Q: What does optB88-vdW give for GaAlS3 in Imma, #74?
A: The calculated band gap is 0.00 eV.